Calculated properties

Pd4AuCu [P4/mmm], (101) surface, 10.7 Å film by HSE06 → work function 4.90 eV
SrIrO₄ [C2/c], (001) slab, thickness t = 7.6 Å by PBEsol → work function 5.12 eV